Simulation summary

* Sn2Ge3 [Cm], (001) biaxial strain, ε = +2.25%: r2SCAN meta-GGA length of lattice vector a 14.45 Å, cell length b 4.368 Å, lattice constant c 10.44 Å, crystal density 5.334 g/cm3, average distance from each atom to its closest neighbor 2.557 Å, d_min(Ge–first shell) 2.479 Å
* Hf3Co2Ge [Fd-3m]: DFT (PBE) length of lattice vector a 11.63 Å